Computed values

Calculations on the band of the Si-O stretch of OH bonded to Si (mixed with the bend of OH bonded to Si; motion of the slab's own bonds; the lower in wavenumber of 2 such; 2 modes per cell) at the reacting site after the step Ru(chd)(CO)3 → Ru(chd)(CO)2* + CO (chd = 1,3-cyclohexadiene) on low-cristobalite SiO2(101) (single-silanol coverage: 4.9 nm⁻²) (A_cell = 1.6 nm²) with r2SCAN+rVV10 (remark: not checked against measurements; the product may have lower forms) yield an infrared intensity (per cell, field normal to the surface) of 92 km/mol.